First-principles data

[DFT (r2SCAN)] tetragonal Zr₄PdAu in P4/mmm, neutral antisite Au on the Pd sublattice, vs. pure elements, 24 atoms/cell: formation energy = 0.22 eV
[hybrid DFT (HSE06)] orthorhombic Si₅Ge₂Sn₃ in Imm2, neutral Ge vacancy (next to 4 Si), vs. pure elements, 30 atoms/cell (remark: doubtful: it includes the strain energy of another functional's geometry): formation energy = 4.13 eV
[DFT (LDA)] tetragonal SnGe₇ in P4̄m2, neutral Ge vacancy (site 2 of 4), in the germanium-rich limit, using a cell of 32 atoms (remark: doubtful: it includes the strain energy of another functional's geometry): formation energy = 2.19 eV
[DFT (PBEsol)] Sn₂PtS₅Se, neutral Sn vacancy (next to 5 S and 1 Se) in a sheet, vs. pure elements, 27 atoms/cell: formation energy = 3.70 eV